Calculated properties

Crystal	Symmetry	System	Theory	Remark	Volume [Å³/atom]
WSe3	P-421m	-0.8% biaxial strain in the (001) plane	GFN1-xTB (tight binding)	doubtful: it relaxed to a cell whose proportions differ from the given one's by over 8%	32.7